First-principles data

rutile SnO2 [P42/mnm], -3.6% biaxial strain in the (100) plane, other dimensions held; HSE06; calculated direct band gap: 3.965 eV; strain energy E$_s$: 52.46 meV per atom; mean in-plane normal stress in the tension-positive convention: -20.05 GPa [measured: unstrained SnO2 (tetragonal, P42/mnm): band gap 3.6 eV]
FrRb$_3$Br$_4$ [Cmmm]; PBEsol; G$_{VRH}$: 6.39 GPa; isotropic Young's modulus in the Voigt–Reuss–Hill (VRH) scheme: 16.54 GPa; VRH Poisson's ratio: 0.294; longitudinal wave velocity of the polycrystalline aggregate: 2.370 km/s; polycrystalline transverse sound velocity: 1.280 km/s
SrCo$_2$Ge$_2$ [Fmmm]; HSE06; average DOS within approximately ±0.4 eV of the Fermi level: 0.224 states/eV per atom; highest Γ-point phonon frequency of the simulation cell: 307.0 cm⁻¹
Sc$_3$InBi$_2$O$_4$ [Amm2]; LDA; formation energy from the elements: -2.40 eV/atom